Calculated properties

| formula | system | theory | net unpaired spin inside the atomic Voronoi polyhedron [electrons] |
|---|---|---|---|
| 4H-carborundum | H interstitial paired with the N interstitial, 4H polytype, charge +1, spin 1/2, about Cs symmetry, nucleus: Si with 4 C at 1.84 to 1.88 Å, 2.65 Å from the atom with the most spin, mean of 2 alike | DD-PBE0 on HSE06 geometries | 0.050 |